Simulation summary

Cr1 O4 Sc1 (I4$_1$/amd), optimized from an orthorhombic Fddd starting geometry by DFT-PBEsol -> density of states within about 0.4 eV of the Fermi level 0.407 states/eV per atom, spin polarisation near the Fermi level 89.28 %, energy relative to the I41/amd structure 0.000 meV/atom
As1 Bi2 P3 Sn8 (Pm) by DFT-PBEsol -> density of states within about 0.4 eV of the Fermi level 0.413 states/eV per atom
WSn2PtS8 (P2/m) by vdW-DF2 -> density of states within about 0.4 eV of the Fermi level 0.244 states/eV per atom
Cu1 Ga2 Rh4 Zn1 (P4/mmm), P4/mmm ordered phase, 67% dissimilar pairs by DFT (r2SCAN) -> density of states within about 0.4 eV of the Fermi level 0.649 states/eV per atom, energy relative to the P4/mmm order with 100% unlike pairs 21.92 meV/atom
O11 Sr4 Ti4 (Amm2) by DFT (LDA) -> density of states within about 0.4 eV of the Fermi level 0.337 states/eV per atom, largest spin moment on one atom 0.000 μB
Ca2 La1 Mg4 Si4 Y1 (C2/m) by SOGGA11 -> density of states within about 0.4 eV of the Fermi level 0.349 states/eV per atom
Au3 In1 Sb2 (Cmcm), +1% uniaxial strain parallel to [100] by hybrid DFT (HSE06) -> density of states within about 0.4 eV of the Fermi level 0.312 states/eV per atom
S3 Se5 Sn2 V2 (P3m1), spin polarization neglected by MGGAC -> density of states within about 0.4 eV of the Fermi level 0.555 states/eV per atom
RuPd3Ir2Si3 (Cm) by hybrid DFT (HSE06) -> density of states within about 0.4 eV of the Fermi level 0.446 states/eV per atom
Ga3 Ta5 (I4/mcm), ε$_{biax}$ = +1.6% in the (110) plane by DFT (r2SCAN) -> density of states within about 0.4 eV of the Fermi level 0.552 states/eV per atom, mean in-plane stress, positive in tension 5.742 GPa
Ba1 Mo2 O5 (C2/m) by DFT (r2SCAN) -> density of states within about 0.4 eV of the Fermi level 0.349 states/eV per atom
Se8 Ta1 W3 (P$\bar{6}$m2) by r2SCAN+rVV10 -> density of states within about 0.4 eV of the Fermi level 0.201 states/eV per atom
L12 YPd$_3$ (Pm$\bar{3}$m) by DFT (r2SCAN) -> density of states within about 0.4 eV of the Fermi level 0.487 states/eV per atom
Co1 Cu1 Ni8 Sn2 (P3m1) by AM05 -> density of states within about 0.4 eV of the Fermi level 1.147 states/eV per atom, spin polarisation near the Fermi level -36.38 %, largest spin moment on one atom 1.887 μB
Rh1 S5 Sb3 Se3 (Cm) by r2SCAN+rVV10 -> density of states within about 0.4 eV of the Fermi level 0.383 states/eV per atom
Co6 Ir3 Mo1 Nb2 (Pmmm) by DFT-PBEsol -> density of states within about 0.4 eV of the Fermi level 0.846 states/eV per atom, spin polarisation near the Fermi level -0.83 %, largest spin moment on one atom 0.080 μB
Mo3 Nb2 Ta1 (P4/mmm) by r2SCAN+SOC -> density of states within about 0.4 eV of the Fermi level 0.696 states/eV per atom
Al1 Au6 Ga1 Sr4 (Fmm2) by DFT (r2SCAN) -> density of states within about 0.4 eV of the Fermi level 0.507 states/eV per atom
Fe1 Ni4 Pd1 Pt2 (P$\bar{4}$m2), pressurized to 6 GPa by mBEEF -> density of states within about 0.4 eV of the Fermi level 0.770 states/eV per atom, spin polarisation near the Fermi level -58.68 %, largest spin moment on one atom 3.212 μB
Bi4 Ti1 (Ibam) by r2SCAN+D3(BJ) -> density of states within about 0.4 eV of the Fermi level 0.604 states/eV per atom
Ge5 In2 Sn3 Sr4 Zn6 (Fmm2), (001) plane strained biaxially by +1.5%, remaining dimensions unchanged by HISS -> density of states within about 0.4 eV of the Fermi level 0.156 states/eV per atom
WMo2TiSe8 (P3m1), +2.4% uniaxial strain along [11-20] by r2SCAN+D3(BJ) -> density of states within about 0.4 eV of the Fermi level 0.151 states/eV per atom, energy relative to the unstrained cell 5.565 meV/atom, uniaxial stress, positive in tension 3.492 GPa
Se5 Ta1 (Cmcm) by DFT (r2SCAN) -> density of states within about 0.4 eV of the Fermi level 0.333 states/eV per atom
In3 O2 Y6 (I4/mmm), ε$_{biax}$ = +2.4% in the (001) plane by DFT (r2SCAN) -> density of states within about 0.4 eV of the Fermi level 0.428 states/eV per atom, energy relative to the unstrained cell 10.12 meV/atom, mean in-plane stress, positive in tension 2.800 GPa
Mo1 S1 Se9 Ta4 (R3m), ε$_{biax}$ = +1.2% in the (0001) plane by rev-vdW-DF2 -> density of states within about 0.4 eV of the Fermi level 0.544 states/eV per atom
CoAl6 (R-3m), no spin by DFT (r2SCAN) -> density of states within about 0.4 eV of the Fermi level 0.479 states/eV per atom
Hf5 Mg5 Mn1 Zr1 (Imm2), in the Hf$_5$ZrMnZn$_5$ lattice by GAM -> density of states within about 0.4 eV of the Fermi level 0.530 states/eV per atom
MgMnCoPt (P42/mmc) by DFT (r2SCAN) -> density of states within about 0.4 eV of the Fermi level 0.616 states/eV per atom, spin polarisation near the Fermi level -41.25 %, largest spin moment on one atom 3.822 μB
Nb2Ti3S2Se8 (P3m1), on the lattice of Nb2Sn3S2Se8 by rev-vdW-DF2 -> density of states within about 0.4 eV of the Fermi level 0.597 states/eV per atom
Ag1 La1 Sr1 Zn1 (Cm) by DFT-PBEsol -> density of states within about 0.4 eV of the Fermi level 0.941 states/eV per atom, energy relative to the Amm2 order -3.311 meV/atom
VSn2TaTe7Se (Pm) by r2SCAN+D3(BJ) -> density of states within about 0.4 eV of the Fermi level 0.462 states/eV per atom
Cd1 Pb2 Sn1 Te4 (Cccm), -1.6% uniaxial strain parallel to [100] by DFT (r2SCAN) -> density of states within about 0.4 eV of the Fermi level 0.072 states/eV per atom, energy relative to the unstrained cell 1.436 meV/atom, uniaxial stress, positive in tension -0.855 GPa